DFT results

## W3Cr (space group Fm-3m), (110) surface, 8.7 Å film
r²SCAN+rVV10 results
remark: doubtful
density of electronic states g(E) within roughly 0.2 eV on either side of the Fermi level: 0.874 states/eV per atom